DFT results

crystal; theory; remark; most stable charge with Fermi level in mid gap [e]; highest stable charge [e]; lowest stable charge [e]
C on Se's site beside a vacancy of Se in the same plane in free-standing monolayer 2H-MoSe2; HSE06; -; 0.00; 0.00; -1
O on N's site beside O on N's site in free-standing monolayer h-BN; HSE06; a charge is only barely stable; 0.00; 2; -1